Simulation summary

We ran DFT-HSE06 on interstitial O in amorphous InGaZnO4 (at a site where it rests at charge 0 as a peroxide ion, with O bonded to In at 2.12 Å, In at 2.16 Å, and O bonded to In at 2.11 Å) (remark: a learned potential made the glass; not checked against measurements, and a related check on crystals missed; one site in one model) and found that its transition level ε(0/2-) measured from the VBM is 1.49 eV.